First-principles data

Nb21S8 (I4/m)
functional: r2SCAN+rVV10
shear elastic modulus: 85 GPa
elastic modulus (E): 223 GPa

Cu4Mn (I4/m, #87)
functional: DFT (r2SCAN)
shear elastic modulus: 58 GPa
elastic modulus (E): 154 GPa

MgCN2 (I-42d, #122)
functional: r2SCAN+rVV10
shear elastic modulus: 15 GPa
elastic modulus (E): 42 GPa

ordered Sc1.5In0.5N (P6_3/mmc, #194)
functional: DFT (r2SCAN)
shear elastic modulus: 93 GPa
elastic modulus (E): 225 GPa

NdBi (Fm-3m)
functional: DFT (r2SCAN)
shear elastic modulus: 33 GPa
elastic modulus (E): 82 GPa

Zr3Hf4N8 (C2/m, #12)
functional: DFT (r2SCAN)
shear elastic modulus: 172 GPa
elastic modulus (E): 418 GPa

FeHf48Mg15N16 (Fmm2, #42)
functional: DFT (PBEsol)
shear elastic modulus: 74 GPa
elastic modulus (E): 185 GPa

CuPdSr (Imma, #74)
functional: DFT (r2SCAN)
shear elastic modulus: 28 GPa
elastic modulus (E): 75 GPa

ReCd7Hg8Te8S8 (P1, #1)
functional: DFT (r2SCAN)
shear elastic modulus: 13 GPa
elastic modulus (E): 35 GPa

VZr16Pb15O48 (P1, #1)
functional: DFT (r2SCAN)
shear elastic modulus: 58 GPa
elastic modulus (E): 148 GPa

Ga15CuSi16O48 (P31m, #157)
functional: DFT (r2SCAN)
shear elastic modulus: 69 GPa
elastic modulus (E): 179 GPa

SnPdSe (P2_13, #198)
functional: DFT (r2SCAN)
shear elastic modulus: 42 GPa
elastic modulus (E): 110 GPa